Calculated properties

r²SCAN gives orthorhombic yttrium trifluoride (Pnma, orthorhombic) a highest phonon frequency of 526 cm-1, a highest longitudinal phonon frequency at gamma of 526 cm-1, a mean phonon frequency of 274 cm-1, a Debye temperature of the mean phonon frequency of 526 K, a widest phonon gap of 0 cm-1 and a zero point energy of 51.0 meV/atom.
r²SCAN gives BiMg2ScO6 (R3, rhombohedral) a highest phonon frequency of 684 cm-1, a highest longitudinal phonon frequency at gamma of 684 cm-1, a mean phonon frequency of 365 cm-1, a Debye temperature of the mean phonon frequency of 700 K, a widest phonon gap of 51 cm-1 and a zero point energy of 67.9 meV/atom.
r²SCAN gives Bi3InO7 (C2221, orthorhombic) (remark: has imaginary modes; may be too low, without LO-TO splitting) a highest phonon frequency of 632 cm-1.
r²SCAN predicts that ordered W0.75Mo0.25 (P4/mmm, tetragonal) has a highest phonon frequency of 271 cm-1, a mean phonon frequency of 173 cm-1, a Debye temperature of the mean phonon frequency of 332 K, a widest phonon gap of 0 cm-1, a zero point energy of 32.2 meV/atom and an isochoric specific heat at 298 K of 0.145 J/(g K).
r²SCAN+rVV10 predicts that C5H5ClCuN2O3 (C2/c, monoclinic) has a highest phonon frequency of 3556 cm-1, a highest longitudinal phonon frequency at gamma of 3556 cm-1, a mean phonon frequency of 950 cm-1, a Debye temperature of the mean phonon frequency of 1823 K, a widest phonon gap of 1466 cm-1 and a zero point energy of 176.7 meV/atom.
r²SCAN+rVV10 predicts that ZrCl3 (zirconium trichloride) (C2/m, monoclinic) has a highest phonon frequency of 368 cm-1, a highest longitudinal phonon frequency at gamma of 366 cm-1, a mean phonon frequency of 186 cm-1, a Debye temperature of the mean phonon frequency of 357 K, a widest phonon gap of 19 cm-1 and a zero point energy of 34.6 meV/atom.
r²SCAN predicts that BaAgScS3 (P21/m) has a highest phonon frequency of 349 cm-1, a highest longitudinal phonon frequency at gamma of 349 cm-1, a mean phonon frequency of 170 cm-1, a Debye temperature of the mean phonon frequency of 326 K, a widest phonon gap of 0 cm-1 and a zero point energy of 31.6 meV/atom.
r²SCAN predicts that beta-caesium sulfate has a highest phonon frequency of 1152 cm-1, a highest longitudinal phonon frequency at gamma of 1152 cm-1, a mean phonon frequency of 380 cm-1, a Debye temperature of the mean phonon frequency of 729 K, a widest phonon gap of 352 cm-1 and a zero point energy of 70.7 meV/atom.
r²SCAN+rVV10 predicts that ordered SrTe0.25Se0.75 (P2/c, monoclinic) has a highest phonon frequency of 199 cm-1, a highest longitudinal phonon frequency at gamma of 199 cm-1, a mean phonon frequency of 114 cm-1, a Debye temperature of the mean phonon frequency of 218 K, a widest phonon gap of 0 cm-1 and a zero point energy of 21.1 meV/atom.
r²SCAN gives La2Hf2O5Se2 (I4/mmm, tetragonal) a highest phonon frequency of 961 cm-1, a highest longitudinal phonon frequency at gamma of 961 cm-1, a mean phonon frequency of 262 cm-1, a Debye temperature of the mean phonon frequency of 502 K, a widest phonon gap of 100 cm-1 and a zero point energy of 48.7 meV/atom.
r²SCAN predicts that Sr2Cu(HSeO3)2(SeO3)2 (P-1) has a highest phonon frequency of 3421 cm-1, a highest longitudinal phonon frequency at gamma of 3421 cm-1, a mean phonon frequency of 470 cm-1, a Debye temperature of the mean phonon frequency of 902 K, a widest phonon gap of 2215 cm-1 and a zero point energy of 87.4 meV/atom.
r²SCAN+U gives FrLuMo2O8 (P-3m1) a highest phonon frequency of 977 cm-1, a mean phonon frequency of 341 cm-1, a Debye temperature of the mean phonon frequency of 653 K, a widest phonon gap of 430 cm-1, a zero point energy of 63.3 meV/atom and an isochoric specific heat at 298 K of 0.322 J/(g K).
r²SCAN gives ordered Hf0.875Zr0.125O2 (I-4m2, tetragonal) a highest phonon frequency of 731 cm-1, a mean phonon frequency of 359 cm-1, a Debye temperature of the mean phonon frequency of 689 K, a widest phonon gap of 0 cm-1, a zero point energy of 66.8 meV/atom and an isochoric specific heat at 298 K of 0.284 J/(g K).
r²SCAN gives BaCN2 (barium cyanamide) (R-3m, rhombohedral) a highest phonon frequency of 2149 cm-1 and a highest longitudinal phonon frequency at gamma of 2149 cm-1.
r²SCAN+rVV10 predicts that 2H-niobium diselenide has a highest phonon frequency of 302 cm-1, a mean phonon frequency of 177 cm-1, a Debye temperature of the mean phonon frequency of 339 K, a widest phonon gap of 0 cm-1, a zero point energy of 32.9 meV/atom and an isochoric specific heat at 298 K of 0.279 J/(g K). Measurements on it find a Debye temperature of 210 K.
r²SCAN predicts that Ge5TeSe4 (C2/m) (remark: has imaginary modes; may be too low, without LO-TO splitting) has a highest phonon frequency of 201 cm-1.